FeRuIr [Amm2, #38]
functional: r²SCAN
maximum local moment m_max: 2.94 Bohr magnetons
magnetization: 0.00 T
absolute value of the spin polarization at EF: 0.0 %
ferromagnetic stabilization energy relative to the lowest competing magnetic order: -151.7 meV per magnetic atom